DFT results

At the PBEsol level, LiAgLuBiTe4 (P2/m) shows a VRH shear modulus G of 20.91 GPa, a VRH Young's modulus of 54.71 GPa, a frequency of the highest optical mode at Γ in the computed cell of 196.7 cm-1, an alloy formation enthalpy from the P2/m parent compounds Li2LuBiTe4 and Ag2LuBiTe4 of -14.33 meV per atom, a Hill-averaged Poisson ratio of 0.308 and a longitudinal wave speed cL in a polycrystal of 3.158 km/s. At the PET-OMat-S (machine-learned potential) level, Ga6NP5 (Pmm2) shows a VRH shear modulus G of 53.51 GPa, a VRH Young's modulus of 131.7 GPa, a Hill-averaged Poisson ratio of 0.231, a Vickers hardness predicted by an empirical model of 8.079 GPa, a longitudinal wave speed cL in a polycrystal of 5.999 km/s and a shear sound speed (polycrystalline) of 3.550 km/s. According to PET-OMAD-S (machine-learned potential), Al4C2SSe (I-4) has a VRH shear modulus G of 63.09 GPa, a VRH Young's modulus of 158.6 GPa, a C11 of 167.4 GPa, a C12 of 73.85 GPa, a C13 of 84.68 GPa and a C33 of 158.1 GPa. At the PET-OMAD-S (machine-learned potential) level, Sc2Y3AlN6 (Cmmm) shows a VRH shear modulus G of 119.9 GPa, a VRH Young's modulus of 293.6 GPa, a Hill-averaged Poisson ratio of 0.225, a longitudinal wave speed cL in a polycrystal of 8.049 km/s, a shear sound speed (polycrystalline) of 4.797 km/s and a θD^el of 682.7 K. At the LDA level, In4SnGeS2 (I-4) shows a VRH shear modulus G of 19.94 GPa, a VRH Young's modulus of 52.86 GPa, a frequency of the highest optical mode at Γ in the computed cell of 245.3 cm-1, an alloy formation enthalpy from the I-42d parent compounds In2SnS and In2GeS of 5.512 meV per atom, a Hill-averaged Poisson ratio of 0.325 and a longitudinal wave speed cL in a polycrystal of 3.817 km/s. At the MACE-MPA-0 (machine-learned potential) level, MgHgZn3Se5 (R3m) shows a VRH shear modulus G of 19.49 GPa, a VRH Young's modulus of 51.73 GPa, a C11 of 76.80 GPa, a C12 of 39.02 GPa, a C13 of 30.99 GPa and a C33 of 94.00 GPa. According to HSE06, NaLa2NbO6 (R3) has a VRH shear modulus G of 46.89 GPa, a VRH Young's modulus of 114.1 GPa, a C11 of 179.8 GPa, a C12 of 76.49 GPa, a C13 of 24.59 GPa and a C33 of 74.26 GPa. At the PET-MAD-S 1.6 (machine-learned potential) level, Fr2K2OCl2 (I4/mmm) shows a VRH shear modulus G of 11.64 GPa, a VRH Young's modulus of 27.97 GPa, a C11 of 34.24 GPa, a C12 of 8.20 GPa, a C13 of 5.75 GPa and a C33 of 32.68 GPa. According to PET-OMat-S (machine-learned potential), Mg3TiRh4 (P4/mmm) has a VRH shear modulus G of 64.31 GPa, a VRH Young's modulus of 166.1 GPa, a C11 of 227.0 GPa, a C12 of 84.79 GPa, a C13 of 92.85 GPa and a C33 of 199.6 GPa. According to MACE-MPA-0 (machine-learned potential), ScZrZn4Ga2 (P-6m2) has a VRH shear modulus G of 40.59 GPa, a VRH Young's modulus of 104.8 GPa, a C11 of 147.2 GPa, a C12 of 81.51 GPa, a C13 of 52.68 GPa and a C33 of 104.4 GPa. According to PET-OMAD-S (machine-learned potential), BeZn4Se4Te (Cm) has a VRH shear modulus G of 29.81 GPa, a VRH Young's modulus of 76.91 GPa, a Hill-averaged Poisson ratio of 0.290, a longitudinal wave speed cL in a polycrystal of 4.344 km/s, a shear sound speed (polycrystalline) of 2.362 km/s and a θD^el of 279.2 K. At the PBEsol level, CsKAuP (P21/m) shows a VRH shear modulus G of 8.85 GPa, a VRH Young's modulus of 23.37 GPa, a frequency of the highest optical mode at Γ in the computed cell of 310.7 cm-1, a Hill-averaged Poisson ratio of 0.321, a longitudinal wave speed cL in a polycrystal of 2.480 km/s and a shear sound speed (polycrystalline) of 1.274 km/s. At the Stillinger-Weber (force field) level, Hg4SSeTe2 (I-42m) shows a VRH shear modulus G of 16.59 GPa, a VRH Young's modulus of 44.73 GPa, a C11 of 65.14 GPa, a C12 of 39.33 GPa, a C13 of 41.51 GPa and a C33 of 66.61 GPa. According to PET-OMAD-S (machine-learned potential), NaLiTe (P4/nmm) has a VRH shear modulus G of 14.52 GPa, a VRH Young's modulus of 36.16 GPa, a C11 of 48.36 GPa, a C12 of 7.78 GPa, a C13 of 15.06 GPa and a C33 of 40.49 GPa. According to SevenNet-0 (machine-learned potential), Ti4In3 (P6/mmm) has a VRH shear modulus G of 57.60 GPa, a VRH Young's modulus of 150.9 GPa, a C11 of 243.7 GPa, a C12 of 133.3 GPa, a C13 of 72.89 GPa and a C33 of 178.7 GPa. At the MACE-MPA-0 (machine-learned potential) level, ordered V5In0.5Ga0.5 (C2/m) shows a VRH shear modulus G of 59.12 GPa, a VRH Young's modulus of 155.9 GPa, a frequency of the highest optical mode at Γ in the computed cell of 277.4 cm-1, an alloy formation enthalpy from the Cmmm parent compounds V5In and V5Ga of 14.01 meV per atom, a Hill-averaged Poisson ratio of 0.319 and a longitudinal wave speed cL in a polycrystal of 5.719 km/s.